The cell's unreacted Si-H bonds (7, held in place) around the step Si-H* + Hf(NEtMe)4 → Si-NEtMe* + HfH(NEtMe)3 on Si(100)-(2×1) with the dangling bond of each dimer atom saturated by H (1.2 nm² cell) was studied in PBEsol Born charges (remark: not checked against measurements; the product may have lower forms; rough, from few k-points), where its total IR intensity of their stretching modes after the reaction step (electric field normal to the surface) equals 86 km/mol.